DFT results

crystal; system; theory; remark; shortest Cl-Re bond length between adsorbate and surface [Å]
SiMe3Cl adsorbed on bare Re(0001); coverage 0.95 per nm², intact; rev-vdW-DF2; at best metastable, as a reacted form is lower in r2SCAN+rVV10; 2.67